Simulation summary

PBEsol ΔSCF on r2SCAN+rVV10 geometries predicts that a surface W atom (bonded to H and 10 W, and to C and Al of the adsorbate; 0.1 Å above the adsorbate-free surface's top heavy atom) beside intact adsorbed AlMe3 on uncovered (110) face of tungsten (adsorbed at a surface density of 0.88 × 10¹⁴ per cm²) (remark: its lab check passed, but had no case like this; at best metastable, as a reacted form is lower) has an EB(W 4f7/2) (EF = 0, calibrated to one experimental line) of 31.28 eV and a W 4f7/2 chemical shift referenced to the substrate's own W 4f7/2 line of -0.11 eV.